First-principles data

[HSE06] orthorhombic ordered Sc0.5In0.5N in Pmmm, no. 47, neutral nitrogen monovacancy (next to 6 Sc), 24-atom cell, from the pure elements (remark: doubtful: it includes the strain energy of another functional's geometry): defect formation energy = 4.6 eV
[PET-MAD-S 1.6 (machine-learned potential)] hexagonal Au7Al3 in P6_3mc, no. 186, neutral aluminum-on-gold antisite defect (12-fold site), 40-atom cell, Al-rich: defect formation energy = -0.1 eV
[SevenNet-0 (machine-learned potential)] tetragonal ordered Ta0.125Nb0.875 in I4/mmm, no. 139, neutral niobium-on-tantalum antisite defect, 32-atom cell, Ta-rich: defect formation energy = 0.1 eV
[PBEsol] cubic ZrPtPdIn in F-43m, no. 216, neutral palladium monovacancy, 32-atom cell, from the pure elements: defect formation energy = 1.0 eV
[MACE-MPA-0 (machine-learned potential)] orthorhombic Pb6SnS7 in Immm, no. 71, neutral tin-on-lead antisite defect (site 3 of 3), 28-atom cell, from the pure elements: defect formation energy = 0.3 eV
[HSE06] triclinic InGa6Sb7 in P1, no. 1, neutral antimony monovacancy (site 2 of 4), 28-atom cell, from the pure elements (remark: doubtful: it includes the strain energy of another functional's geometry): defect formation energy = 3.4 eV
[r2SCAN+D3(BJ)-ATM] Mg2Pt6B in Fm-3m, neutral B vacancy, 36-atom cell, from the pure elements: defect formation energy = 1.8 eV
[r2SCAN+D4] Ga3AlN3P in P3m1, neutral Al-on-Ga antisite (site 2 of 6), 48-atom cell, from the pure elements: defect formation energy = -0.8 eV
[r2SCAN+rVV10] rhombohedral LiInPb2O6 in R3, no. 146, neutral lead monovacancy (site 2 of 2), 30-atom cell, from the pure elements (remark: doubtful: it includes the strain energy of another functional's geometry): defect formation energy = 9.5 eV
[r²SCAN] tetragonal Zr4Ru in I4/m, no. 87, neutral zirconium monovacancy, 25-atom cell, Ru-rich: defect formation energy = 2.2 eV
[SCAN+rVV10] rhombohedral Cd2HgSe3 in R3, no. 146, neutral cadmium-on-mercury antisite defect (site 2 of 2), 24-atom cell, from the pure elements (remark: doubtful: it includes the strain energy of another functional's geometry): defect formation energy = -1.0 eV
[SevenNet-l3i5 (machine-learned potential)] tetragonal KNa2AsS4 in I-42m, no. 121, neutral arsenic-on-sodium antisite defect, 32-atom cell, from the pure elements: defect formation energy = 2.5 eV
[PET-MAD-S 1.6 (machine-learned potential)] orthorhombic ordered HgSe0.25Te0.75 in Pmn2_1, no. 31, neutral hydrogen interstitial defect, 32-atom cell, from the pure elements: defect formation energy = 0.5 eV
[PET-OMat-S (machine-learned potential)] MnCoPdNi in P42/mmc, neutral Mn-on-Co antisite, 32-atom cell, from the pure elements: defect formation energy = 0.0 eV
[HSE06] rhombohedral Ca2YAl9 in R-3m, no. 166, neutral aluminum monovacancy (site 1 of 3), 48-atom cell, from the pure elements (remark: doubtful: it includes the strain energy of another functional's geometry): defect formation energy = 1.4 eV
[PET-OMAD-S (machine-learned potential)] monoclinic Ga4N3As in Pm, no. 6, neutral gallium-on-arsenic antisite defect, 32-atom cell, from the pure elements: defect formation energy = 0.5 eV
[SevenNet-0 (machine-learned potential)] La2ScPdO6 in C2/m, neutral O vacancy (3-fold site), 30-atom cell, from the pure elements: defect formation energy = 2.2 eV
[AM05] triclinic Pb5CdSe3Te3 in P1, no. 1, neutral tellurium-on-lead antisite defect (next to 5 Se and 1 Te), 24-atom cell, from the pure elements (remark: doubtful: it includes the strain energy of another functional's geometry): defect formation energy = 1.5 eV
[HSE06] tetragonal YScInAl in P4mm, no. 99, neutral scandium monovacancy, 32-atom cell, from the pure elements (remark: doubtful: it includes the strain energy of another functional's geometry): defect formation energy = 1.0 eV
[SOGGA11] orthorhombic Ni2Si in Pmmn, no. 59, neutral silicon-on-nickel antisite defect (13-fold site), 36-atom cell, Si-rich (remark: doubtful: it includes the strain energy of another functional's geometry): defect formation energy = 1.6 eV
[PBEsol] tetragonal SrCo2Ga2 in I4/mmm, no. 139, neutral gallium monovacancy, 25-atom cell, from the pure elements: defect formation energy = 2.2 eV
[r²SCAN] orthorhombic Cu2ZnSnSe2Te2 in Fmm2, no. 42, neutral zinc-on-copper antisite defect, 32-atom cell, from the pure elements: defect formation energy = -0.3 eV
[r2SCAN+rVV10] Sn3PtS4Se4 in P3m1, neutral Sn-on-Se antisite (site 4 of 4), 48-atom cell, from the pure elements (remark: doubtful: it includes the strain energy of another functional's geometry): defect formation energy = 1.5 eV
[r2SCAN+rVV10] triclinic H4MnPO5F in P-1, no. 2, neutral hydrogen monovacancy (site 3 of 4), 24-atom cell, from the pure elements: defect formation energy = 1.5 eV
[HSE06] orthorhombic Mo12PtSi3 in Pmmm, no. 47, neutral molybdenum monovacancy (site 5 of 5), 32-atom cell, from the pure elements (remark: doubtful: it includes the strain energy of another functional's geometry): defect formation energy = 3.1 eV
[r²SCAN] rhombohedral V2Mo3 in R-3m, no. 166, neutral molybdenum monovacancy (next to 2 Mo and 6 V), 35-atom cell, Mo-rich: defect formation energy = 4.0 eV
[r²SCAN] LiCrBr4, neutral chromium monovacancy in a sheet, 36-atom cell, from the pure elements: defect formation energy = 6.2 eV
[PBEsol] YPtAg2 in I4/mmm, neutral Pt-on-Y antisite, 36-atom cell, from the pure elements: defect formation energy = 3.1 eV
[rVV10] monoclinic ordered HfS0.75SeTe0.25 in Pm, no. 6, neutral selenium-on-sulfur antisite defect (site 3 of 3), 24-atom cell, from the pure elements: defect formation energy = 0.7 eV
[HSE06] Mg14InGa in P4/mmm, neutral N interstitial, 64-atom cell, from the pure elements (remark: doubtful: it includes the strain energy of another functional's geometry): defect formation energy = -1.2 eV
[r²SCAN] LaFe2Si in R3m, neutral Si-on-Fe antisite (site 1 of 2), 32-atom cell, from the pure elements: defect formation energy = -1.1 eV
[SOGGA11] tetragonal La5AlSe8 in I-4, no. 82, neutral lanthanum monovacancy (site 1 of 2), 28-atom cell, from the pure elements (remark: doubtful: it includes the strain energy of another functional's geometry): defect formation energy = 4.6 eV